r2SCAN meta-GGA gives a neutral native O interstitial in BaNiSe2O8 (R-3) (36-site supercell) a theoretical widest band gap in the vicinity of the Fermi level of 2.447 eV and a theoretical gap between the highest occupied and lowest unoccupied levels of 2.447 eV.

DFT (PBEsol) gives the (001) surface of AgCu4 (C2/m) (8.2 Å film) a vacuum work function of 4.46 eV.

DSH gives LuTeH (P-6m2) a theoretical bandgap of 2.22 eV.

DFT (PBEsol) predicts that the (10-10) surface of Ti5Co7 (P-3m1) (4.1 Å film) has a surface energy per unit area of 2.79 J/m².

optB88-vdW predicts that a (100) slab of intermetallic Ir2Pt (I4/mmm) (d_slab = 8.2 Å) has a theoretical bandgap of 0.00 eV.

r2SCAN+D3(BJ) predicts that Ta3Re3S11Cl (P1) (near pair) has a cell parameter a of 7.846 Å, a unit-cell edge length b of 9.253 Å, a c lattice constant of 10.40 Å and a closest separation of the Cl atom pair of 3.216 Å.

DD-RSH-CAM gives Rb2AgCl7 (rubidium silver chloride) (C2/m) (remark: doubtful) a theoretical widest band gap in the vicinity of the Fermi level of 2.880 eV.

r2SCAN meta-GGA gives the neutral Sb vacancy (site 3 of 7) in In2Ga5Sb7 (indium gallium antimonide) (P1) (28-atom supercell, referenced to the pure elements) an E_form of 2.55 eV.